Simulation summary

At the r2SCAN meta-GGA level, orthorhombic ZnMgGe4O10 (Amm2) shows an electron effective mass of 0.30 electron masses. According to rev-vdW-DF2, monoclinic Ni2Cl3Br (C2/m) (remark: doubtful) has an electron effective mass of 1.17 electron masses. At the DFT-LDA level, Cs2CdClF3 (Immm) shows an electron effective mass of 0.50 electron masses. At the DFT (PBEsol) level, Al5P2As3 (Imm2) (remark: doubtful) shows an electron effective mass of 0.33 electron masses.